First-principles data

Formula & System & Theory & Remark & Result \\
\hline
amorphous SiO2 with 4.1 OH per 100 Å² of surface & MoO2Cl2 adsorbed on a full inhibitor layer of 1,2,4-triazole (bound by triazole + OH* → C2H2N3* + H2O; 3.4 per nm²), less one molecule per cell,, 1.45 nm² cell, gas at 10 Pa & transition-state theory on r²SCAN+rVV10 & not checked against measurements; one patch of a glass that a learned potential made; the slab has a lower form; with estimated vibrations & log10 θ_mol,eq (fractional, non-reactive) at 400 °C -5.3 \\
O dangling bond (backed by two Hf) with Cl in place of the O near the interface of amorphous HfO2 on monolayer WSe2 & 1.5 Å into the amorphous HfO2 from interface 1 & r²SCAN+rVV10 & one site in one model; not checked against measurements & passivation reaction energy (negative if exothermic) exchanging atoms with Cl2 molecules and O2 molecules (Fermi level at mid-gap of monolayer WSe2) 1.47 eV \\